{"compound": "Mo2V2S5Se3", "space_group": "Pm", "system": "Sb substituting for V (next to 1 S and 5 Se), 1 in 4", "method": "PET-OMat-S (machine-learned potential)", "remark": "doubtful: it includes the strain energy of another functional's geometry", "substitutional energy [eV]": 4.67}
{"compound": "rhombohedral Co-Ag compound CoAg", "space_group": "R-3m", "system": "Mn at the Co position, sublattice concentration 1/16", "method": "MACE-MPA-0 (machine-learned potential)", "substitutional energy [eV]": -0.59}
{"compound": "rock-salt stannous selenide", "system": "Rh at the Sn position, sublattice concentration 1/27", "method": "AM05", "remark": "doubtful: it includes the strain energy of another functional's geometry", "substitutional energy [eV]": 2.27}
{"compound": "rutile germanium(IV) oxide", "space_group": "P4_2/mnm", "system": "Mo at the Ge position, sublattice concentration 1/16", "method": "GGA-PBEsol", "substitutional energy [eV]": 0.45}